DFT results

compound	space group	functional	result
AlGe₄	Cmcm, orthorhombic	r²SCAN	theoretical band gap 0.0 eV
ScMnInBi₃	C2/m, monoclinic	r²SCAN+rVV10	formation energy -0.1 eV/atom